thermal atomic layer deposition of ruthenium from Ru(2,4-dimethylpentadienyl)2 and O2 on the Ru(10-11) surface, doses: 10 Pa for 2 s then 100 Pa for 10 s, with 5 s purges, dmpd: 2,4-dimethylpentadienyl by a mean-field microkinetic model on rev-vdW-DF2 (worse than guessing on published processes) (remark: this model missed its lab check; the model has no sink for the precursor's carbon, so any that stays limits growth; no sign that the precursor is stable; saturation is unsure, as dense layers rebuild the surface; rests on which adsorbates are assumed to crowd each other; the precursor may go on decomposing, so the real window may end far lower; the film may be impure) -> highest temperature of the ALD window (scanned from 50 to 400 °C) 400 °C